Calculated properties

At the PBEsol level, the orthorhombic SrCaPdGa(010) surface (Amm2, #38) (10.9 Å thick film) shows a near-Fermi-level density of states (DOS, window half-width ≈ 0.2 eV) of 0.685 states/eV per atom. According to HSE06, Mg substituting for Cu in stannite Cu2HgSnSe4 (I-42m, #121) (1-in-8 replacement) (remark: doubtful: it includes the strain energy of another functional's geometry) has a ΔE_sub of -1.2 eV.